Calculated properties

With HSE06, we obtain for a defect pair of a Ca substitutional on Al and an O substitutional on N in AlN (aluminum nitride) (charge +1, spin 1/2, about C1 symmetry, nucleus: Al with 4 N at 1.85 to 1.90 Å, 1.9 Å from the atom with the most spin) (remark: the isotropic part lacks core polarization) an isotropic ²⁷Al HFCC of -27.9 MHz and a ²⁷Al anisotropic hyperfine constant b (A∥ = a + 2b) of 0.87 MHz. With r2SCAN on HSE06 geometries, we obtain for a Sc substitutional on Al in sapphire (aluminum oxide) (charge +1, spin 1/2, about C1 symmetry, nucleus: Al with 5 O at 1.78 to 1.97 Å, 2.4 Å from the atom with the most spin) (remark: the isotropic part lacks core polarization) an isotropic ²⁷Al HFCC of -9.84 MHz and a ²⁷Al anisotropic hyperfine constant b (A∥ = a + 2b) of 0.59 MHz. With PBEsol on HSE06 geometries, we obtain for a defect pair of an Al substitutional on Hf and a C substitutional on O in HfZrO4 (HZO) (space group Pc, no. 7) (polar orthorhombic phase, Hf and Zr in alternate (001) planes, charge 0, spin 1/2, on the O site with 2 Hf and 1 Zr at a mean 2.11 Å, about C1 symmetry, nucleus: Al with 3 O at 1.77 to 1.85 Å and 1 C at 1.93 Å, part of the defect, 1.93 Å from the atom with the most spin) (remark: the isotropic part lacks core polarization) an isotropic ²⁷Al HFCC of -42.3 MHz and a ²⁷Al anisotropic hyperfine constant b (A∥ = a + 2b) of 1.70 MHz. Calculations on a defect pair of an Al substitutional on Si and a N substitutional on O in HfSiO4 (hafnium orthosilicate) (space group I41/amd, no. 141) (charge +3, spin 1/2, about C1 symmetry, nucleus: Al with 4 O at 1.70 to 1.81 Å, part of the defect, 2.91 Å from the atom with the most spin) with PBEsol on HSE06 geometries (remark: the isotropic part lacks core polarization) yield an isotropic ²⁷Al HFCC of -0.43 MHz and a ²⁷Al anisotropic hyperfine constant b (A∥ = a + 2b) of 0.68 MHz.